Simulation summary

With r2SCAN+U, we obtain for PdCr₂O₆ (space group Pnnm, No. 58) a calculated least direct gap of 0.80 eV.
With DFT-r2SCAN, we obtain for LiBa₃Ti₅Ta₃O₂₁ (space group Cmc2₁, No. 36) a volume of 13 Å³ per atom.
Calculations on ordered GaAs₀.₇₅P₀.₂₅ (space group P4̄3m, No. 215) with r2SCAN+rVV10 yield a density of 5.08 g/cm³, an energy above competing phases of 6 meV/atom and a cohesive energy of 3.56 eV/atom.
Calculations on thortveitite-type copper pyroarsenate with r2SCAN+U with independent particles and r2SCAN+U's gap yield a spread of the onset of absorption between polarisations of 0.06 eV, an electronic permittivity by independent particles of 3.88, an absorption coefficient at 589 nm of 0.00 per μm and a limiting solar efficiency of a film 30 nm thick of 4.5 %.
Calculations on Y₃Bi₂Te (space group P3̄m1, No. 164) with phonons alone in r2SCAN, at 300 K yield a mean free path of electrons at 300 K of 9.3 nm.
Calculations on PaSc (space group P6̄m2, No. 187) with r2SCAN+rVV10 yield a density of 9.64 g/cm³, an energy above competing phases of 86 meV/atom, a cohesive energy of 5.45 eV/atom and a states at Fermi level of 1.85 per eV per atom.
With r2SCAN+rVV10, we obtain for Ti₃C₂S (space group P6₃/mmc, No. 194) an energy of formation of -1.3 eV per atom.
Calculations on Y4Ge2N (space group I4/mmm) with DFT-r2SCAN yield a shear modulus of 53 GPa and a Young's modulus of 132 GPa.
Calculations on TlCuTiSe3 (space group Cmcm) with DFT-HSE06 yield a calculated band gap of 0.2 eV.
With DFT-r2SCAN, we obtain for Sr₂CuCoN₂ (space group Pmmm, No. 47) a volume of 17 Å³ per atom.
Calculations on ScCo₂ (space group Fd3̄m, No. 227) (non-spin-polarized) with DFT-r2SCAN yield a bulk modulus of 177 GPa.
With G0W0 from r2SCAN, we obtain for ordered Mg₀.₅Cd₀.₅O (space group R3̄m, No. 166) (start: r²SCAN) a least direct gap by G0W0 from r2SCAN of 3.95 eV and an excess of the least direct gap over the band gap by G0W0 from r2SCAN of 0.54 eV.
With Boltzmann transport with scattering in proportion to the density of states (r2SCAN's bands fitted to HSE06's, with spin-orbit coupling), we obtain for wurtzstannite CZTS (temperature: 300, bands: hse06, doping: 19) a Seebeck coefficient with 10¹⁹ electrons per cm³ at 300 K, with scattering in proportion to the density of states of -71 μV/K and a Seebeck coefficient with 10¹⁹ holes per cm³ at 300 K, with scattering in proportion to the density of states of 232 μV/K.
With r2SCANh, we obtain for HgCdTeSe (space group R3m) a volume of 32 Å³ per atom.
With DFT-r2SCAN, we obtain for ordered Hg₀.₅Zn₀.₅Te₀.₅S₀.₅ (space group R3m, No. 160) an energy of formation of -0.4 eV per atom.
With DFT-r2SCAN, we obtain for Cs₃GeTe₃ (space group C2/c, No. 15) a density of 4.38 g/cm³, an energy above competing phases of -65 meV/atom and a cohesive energy of 2.83 eV/atom.
Calculations on Mn₃N (space group P6₃22, No. 182) with DFT-r2SCAN yield an energy of formation of -0.3 eV per atom. When Mn3N (phase not stated) is measured, the formation enthalpy is -31.2 kcal/mol, or -0.338 eV/atom (298 K).
With r2SCAN+rVV10, we obtain for Ag₂HgSnTe₂S₂ (space group C2, No. 5) a density of 6.29 g/cm³, an energy above competing phases of 59 meV/atom and a cohesive energy of 2.92 eV/atom.
Calculations on Cu3FeS4 (space group I-42m) with time-dependent r2SCAN yield a main peak of electron energy loss by TDDFT of 20.6 eV.
Calculations on dysprosium oxysulfide (Dy₂O₂S) (space group P3̄m1, No. 164) with r2SCANh (remark: 4f moments left out) yield a net moment of 0.0 μB per atom.
Calculations on θ-aluminum oxide (space group C2/m, No. 12) with a photodiode's simulation (drift-diffusion, with HSE06's gap and AMSET on r2SCAN's bands) yield a bandwidth-efficiency product of 0.00 GHz and a quantum efficiency at 193 nm of 0.00 %.
Calculations on Al5C3N (space group P63/mmc) with DFT-r2SCAN yield a density of 3.09 g/cm³, an energy above competing phases of 46 meV/atom and a cohesive energy of 5.56 eV/atom. As measured, Al5C3N (P63mc) has a density of 3.039 g/cm³ (X-ray density, X-ray diffraction).
With DFT-HSE06, we obtain for CaBeSe₂ (space group I4̄2d, No. 122) a calculated least direct gap of 3.28 eV and a calculated band gap with spin-orbit coupling of 3.25 eV.
Calculations on InSn₂Te₃ (space group P3̄m1, No. 164) with r2SCAN, from the Fermi surface yield a mean plasma frequency of 3.79 eV.
With r2SCAN, intrinsic part, bands filled at 300 K, we obtain for Zr₂P (space group P6̄2m, No. 189) a spin Hall conductivity in r2SCAN with the spin along its own flow of 66 ħ/e S/cm and a spin Hall conductivity in r2SCAN of -333 ħ/e S/cm.
With derived from AMSET without the carriers' screening of phonons (r2SCAN's bands fitted to HSE06's, with spin-orbit coupling), and from the phonons' Boltzmann equation (r2SCAN), we obtain for ordered MgGe₀.₅Si₀.₅N₂ (space group Pc, No. 7) (temperature: 300) a peak figure of merit with electrons at 600 K for the lattice scaled from 300 K of 0.0066.
With r2SCANh, we obtain for AgCuHgGeTe₄ (space group I4̄, No. 82) a net moment of 0.0 μB per atom.
Calculations on the (10-11) surface of TiMnSn4 (space group P6222) with DFT-r2SCAN yield a surface energy of 0.8 J/m².
Calculations on ZrAu₃ (space group Pmmn, No. 59) with r2SCAN, from the Fermi surface yield a mean plasma frequency of 4.35 eV.
Calculations on Mg₃Nb₂O₈ (space group C2/m, No. 12) with Boltzmann equation in r2SCAN yield a share of the lattice thermal conductivity that is tunnelling between modes at 300 K by the Boltzmann equation in r2SCAN of 4.16 %, a ratio of the best direction's lattice thermal conductivity to the worst's at 300 K by the Boltzmann equation in r2SCAN of 1.21, a lattice thermal conductivity in its worst direction at 300 K by the Boltzmann equation in r2SCAN of 9.57 W/(m K), a mean width of the phonons, as a share of their frequency, at 300 K by the Boltzmann equation in r2SCAN of 1.53 % and a mean lattice thermal conductivity in r2SCAN at 300 K of 10.7 W/(m K).
Calculations on LTT Nd₂NiO₄ with DFT-r2SCAN yield a density of 7.47 g/cm³ and an energy above competing phases of 13 meV/atom.
With DFT-HSE06, we obtain for rocksalt strontium oxide (space group Fm3̄m, No. 225) a lattice thermal conductivity in its best direction at 300 K by the Boltzmann equation in HSE06 of 11.68 W/(m K).